First-principles data

RbGaH4 in F-43m, +1% biaxial strain in the (111) plane by DFT (LDA) -> E_strain 0.241 meV/atom, average in-plane stress (σ_xx + σ_yy)/2 (tensile > 0) 0.238 GPa